HSE06 hybrid DFT predicts that SrLa2AlN (space group P4/mmm) (remark: without LO-TO splitting) has a highest phonon wavenumber at q = 0 (without LO–TO splitting) of 310 cm-1.

GGA-PBEsol predicts that In3Sc6P2N (space group No. 12) has a polycrystalline longitudinal elastic wave velocity v_l of 5.347 km s⁻¹, a S-wave velocity of the polycrystalline material of 3.005 km s⁻¹ and a Debye temperature Θ_D from the average sound velocity of 368.3 K.